Simulation summary

Crystal	Space group	System	Functional	Remark	Result
orthorhombic Pd₁₃In₃	Amm2, no. 38	V_Pd⁰ (site 2 of 7), 32-atom supercell	DFT (r2SCAN)	-	mean outward displacement of first-shell atoms from the defect site -0.040 angstrom; max. displacement of host atoms 0.095 angstrom
rhombohedral CdZn₅S₅Se	R3, no. 146	S_Se⁰, 48-atom supercell	hybrid DFT (HSE06)	-	mean outward displacement of first-shell atoms from the defect site -0.086 angstrom; max. displacement of host atoms 0.094 angstrom
zinc-blende InAs	F4̄3m, no. 216	V_In⁰, 32-atom supercell	DFT (r2SCAN)	-	mean outward displacement of first-shell atoms from the defect site -0.334 angstrom; max. displacement of host atoms 0.334 angstrom
cubic CaYAgAl	F4̄3m, no. 216	V_Y⁰, 32-atom supercell	DFT (r2SCAN)	-	mean outward displacement of first-shell atoms from the defect site 0.122 angstrom; max. displacement of host atoms 0.174 angstrom
monoclinic V₂TaNb₂C₅	C2/m, no. 12	v_V⁰, 30-atom supercell	DFT (PBEsol)	-	mean outward displacement of first-shell atoms from the defect site 0.053 angstrom; max. displacement of host atoms 0.142 angstrom
trigonal Sn₃Ge₃Se₅Te	P3m1, no. 156	Ge_Sn⁰ (site 2 of 3), 36-atom supercell	DFT (PBEsol)	-	mean outward displacement of first-shell atoms from the defect site -0.103 angstrom; max. displacement of host atoms 0.130 angstrom
rhombohedral KLi₆IrO₆	R3̄m, no. 166	V_Li⁰, 28-atom supercell	DFT (r2SCAN)	-	mean outward displacement of first-shell atoms from the defect site 0.111 angstrom; max. displacement of host atoms 0.183 angstrom
cubic ScNbRuRh	F4̄3m, no. 216	Ru_Sc⁰, 32-atom supercell	DFT (r2SCAN)	-	mean outward displacement of first-shell atoms from the defect site 0.086 angstrom; max. displacement of host atoms 0.188 angstrom
hexagonal BaSrPt₈B₂	P6/mmm, no. 191	Pt_B⁰, 36-atom supercell	DFT (r2SCAN)	-	mean outward displacement of first-shell atoms from the defect site 0.339 angstrom; max. displacement of host atoms 0.441 angstrom
orthorhombic LaCu₁₀In	Pmmm, no. 47	V_Cu⁰ (site 4 of 5), 24-atom supercell	DFT (r2SCAN)	-	mean outward displacement of first-shell atoms from the defect site -0.037 angstrom; max. displacement of host atoms 0.380 angstrom
rhombohedral TiW₆	R3̄m, no. 166	V_W⁰ (next to 3 Ti and 11 W), 28-atom supercell	DFT (r2SCAN)	doubtful: the result may have an error that comes from the set-up or the analysis	mean outward displacement of first-shell atoms from the defect site -0.021 angstrom
tetragonal Ca₂Co₄Ge₃P	P4mm, no. 99	Ge_P⁰, 40-atom supercell	DFT (r2SCAN)	-	mean outward displacement of first-shell atoms from the defect site 0.088 angstrom; max. displacement of host atoms 0.088 angstrom
cubic CrPt₆Cu	Fm3̄m, no. 225	Cr_Cu⁰, 32-atom supercell	DFT (r2SCAN)	-	mean outward displacement of first-shell atoms from the defect site 0.002 angstrom; max. displacement of host atoms 0.002 angstrom
tetragonal Sr₂Au₃Ga₄Bi	P4̄m2, no. 115	V_Ga⁰ (site 2 of 3), 30-atom supercell	DFT (r2SCAN)	-	mean outward displacement of first-shell atoms from the defect site 0.034 angstrom; max. displacement of host atoms 0.145 angstrom
Ti5Ru8Al3	P2/m	neutral Ti vacancy (next to 1 Al, 8 Ru and 5 Ti), 32-atom cell	DFT (r2SCAN)	-	mean outward displacement of first-shell atoms from the defect site -0.025 angstrom; max. displacement of host atoms 0.070 angstrom
orthorhombic Ta₃Nb₅P₈	Amm2, no. 38	V_Ta⁰ (site 1 of 2), 32-atom supercell	DFT (r2SCAN)	-	mean outward displacement of first-shell atoms from the defect site -0.018 angstrom; max. displacement of host atoms 0.072 angstrom
orthorhombic CoPS	Pmn2₁, no. 31	V_P⁰, 24-atom supercell	DFT (r2SCAN)	-	mean outward displacement of first-shell atoms from the defect site 0.025 angstrom; max. displacement of host atoms 0.160 angstrom
orthorhombic NiCu₅Al₆	Cmmm, no. 65	V_Cu⁰ (site 2 of 3), 36-atom supercell	DFT (r2SCAN)	doubtful: a label or description may not fit the structure that was computed	mean outward displacement of first-shell atoms from the defect site -0.041 angstrom
In3Ga4AlSb8	Cm	neutral Al-on-Ga antisite (site 3 of 4), 48-atom cell	DFT (r2SCAN)	-	mean outward displacement of first-shell atoms from the defect site 0.010 angstrom; max. displacement of host atoms 0.011 angstrom
monoclinic CdHg₃Zn₂Te₆	Pm, no. 6	V_Zn⁰ (site 1 of 2), 24-atom supercell	DFT (r2SCAN)	-	mean outward displacement of first-shell atoms from the defect site -0.129 angstrom; max. displacement of host atoms 0.217 angstrom
trigonal Hf₂WSi₃C₆	P3m1, no. 156	C_Si⁰ (site 1 of 3), 36-atom supercell	DFT (r2SCAN)	-	mean outward displacement of first-shell atoms from the defect site -0.238 angstrom; max. displacement of host atoms 0.253 angstrom
monoclinic CdZn₃S₃Se	Cm, no. 8	S_Se⁰, 32-atom supercell	hybrid DFT (HSE06)	-	mean outward displacement of first-shell atoms from the defect site -0.076 angstrom; max. displacement of host atoms 0.100 angstrom
ZrTiSiGe	Pm	neutral Si vacancy (next to 2 Ge, 3 Ti and 4 Zr), 32-atom cell	DFT (r2SCAN)	-	mean outward displacement of first-shell atoms from the defect site -0.020 angstrom; max. displacement of host atoms 0.192 angstrom
orthorhombic CoSO₄	Pnma, no. 62	Co_S⁰, 48-atom supercell	DFT (r2SCAN)	not the ground state	mean outward displacement of first-shell atoms from the defect site 0.231 angstrom; max. displacement of host atoms 0.381 angstrom